* Ni$_{2}$TiO$_{4}$ (nickel titanium oxide) (space group Cmmm): r2SCAN+U magnetic moment 0.0 Bohr magnetons per atom
* V$_{3}$Sb$_{2}$ (vanadium antimonide) (space group P2$_{1}$/m): r2SCAN+rVV10 magnetic moment 0.0 Bohr magnetons per atom